Calculated properties

With PBE0-D3(BJ), we obtain for the gas-phase reaction GeCl3(NHtBu) → GeCl3 + NHtBu (remark: not checked against measurements) a ΔH_diss(298 K) of the bond of 315.0 kJ/mol and a ΔrS(298 K, 1 bar) of 195 J/(mol K).
Calculations on the reaction Mo(C2H5)Br3* → MoBr3* + C2H5* on Mo(110) with rev-vdW-DF2 (remark: this method missed its lab check; a lower path, on which other bonds change too, may exist; no saddle was found on the path; a reactant or product has no intact minimum; further bonds break past the saddle) yield an energy of the highest point on the proposed path relative to the adsorbed reactant of 0.44 eV.
Calculations on gaseous W(NtBu)(NMe2)2 (name: (tert-butylimido)bis(dimethylamido)tungsten) with B2GP-PLYP-D3(BJ)//ωB97X-D3(BJ) (remark: not checked against measurements) yield a vertical ionization potential of 5.62 eV, an adiabatic ionization potential of 5.60 eV, an adiabatic EA of 0.10 eV and a vertical detachment energy of the anion of 0.82 eV.
With RPBE-D3//r²SCAN+rVV10, we obtain for N2H4 on an amorphous Al2O3 film surface with [OH] = 7.2 nm⁻² (not dissociated, surface concentration 0.90E14 cm-2) (remark: not checked against measurements; one small patch, and a learned potential made the glass; the surface is metastable, as it has a lower form) an Ead (negative values indicate attraction to the surface) of -1.37 eV.
With r²SCAN+rVV10//rev-vdW-DF2, we obtain for the elementary step BHOC(CF3)(CHC(CF3)(O))* → BH* + hfac* over Rh(111) (hfac: hexafluoroacetylacetonate) (remark: the same calculation in rev-vdW-DF2 missed its lab check; the slab's lower magnetic state isn't used) an Ea from the adsorbed reactant of 1.40 eV.
With RPBE, we obtain for C at the asymmetric 35.4° grain boundary (1 -4 1)/(-11 -4 5) (Σ27) in L12 Al3Sc (lowest-energy structure located, 1.88 solutes per nm²) (remark: not checked against measurements) a total segregation energy divided by the number of solute atoms (from the most stable site in bulk Al3Sc, negative if bound) of -0.88 eV.
Calculations on one excess H2O in molecular or dissociated (2 OH) form in a-InGaZnO (In/Ga/Zn = 3/2/1) (at a site beside a void where it rests at charge 0 as two hydroxyls, with O bonded to Ga at 1.88 Å, In at 2.24 Å, and O bonded to Ga at 1.98 Å, In at 2.19 Å, In at 2.37 Å, Fermi level at the conduction band minimum, against water vapour) with DD-PBE0 (remark: a learned potential made the glass; not checked against measurements, and a related check on crystals missed; without dispersion; one site in one model) yield a defect formation energy E^f[X^q] for q = 0 of -1.10 eV.
With B2GP-PLYP-D3(BJ)//ωB97X-D3(BJ), we obtain for the gas-phase ion-pair formation e⁻ + BMe2(SMe) → BMe2⁺ + SMe⁻ + e⁻ (remark: not checked against measurements) an Eth (thermochemical, 0 K) of 8.76 eV.
With DFT (r2SCAN), we obtain for H interstitial at the (111) ISF in gallium(III) nitride (GaN) in F-43m (in the q = +1 charge state) a QTAIM charge of H at the energetically most favorable site in the fault of 0.23 e, a nearest-neighbour distance of H at the lowest-energy site in the fault of 1.009 Å, a hydrogen Bader net charge away from the fault (bulk-like site) of 0.39 e and a distance between H and its closest neighboring atom, far from the fault of 1.033 Å.
With rev-vdW-DF2, we obtain for Ta(C2H5)Cl4(ads) → Ta(C2H4)Cl4(ads) + H(ads) on Al-terminated Al3Ta(110) (remark: the barrier may be too low, as DFT didn't follow the whole path) a stretched C-H bond length in the TS geometry (bond breaking) of 1.56 Å, a ν_imag of the transition state (magnitude, slab frozen) of 805 cm-1, a net Bader charge on the adsorbate in the activated complex of -2.15 e and a change in forward activation energy on including zero-point energy of -0.11 eV.
Calculations on I in place of one Ta atom 0.8 Å below the Si-terminated TaSi2(10-12) surface (I relaxes off the site) with r²SCAN+rVV10 on rescaled rev-vdW-DF2 geometries (remark: the same calculation in rev-vdW-DF2 missed its lab check on pure metals; a host atom moved far off its site; reference state: metastable, as a structure with a displaced host atom lies lower) yield a segregation energy relative to the equivalent site 4.2 Å below the surface (negative if this site is favored) of -6.49 eV.
With RPBE ΔSCF on r²SCAN+rVV10 geometries, we obtain for a Mo atom (in Cl2Mo; bonded to 2 Cl, and to 4 W of the surface) of reacted MoCl5 (split into Cl2Mo (on W) and 3 × Cl (on W)) on bare W(110) (coverage 0.88 per nm²) (remark: not checked against measurements; other products may be lower; less sure for a transition metal in a compound) a vacuum-referenced Mo 3d5/2 binding-energy shift from Mo bonded to 6 C in gas-phase molybdenum hexacarbonyl (using the adsorbate-free surface's work function) of -2.49 eV.